Computed values

C at the Σ11 [1-10] symmetric tilt grain boundary with (113) boundary plane in fcc Cu, at interstitial sites, 1.18 atoms nm⁻² of solute / r2SCAN / smallest distance between an carbon atom and any copper atom: 1.98 angstrom / carbon solute charge by Bader partitioning: -1.03 e / solute-induced expansion normal to the boundary (relative to the clean boundary): 0.05 angstrom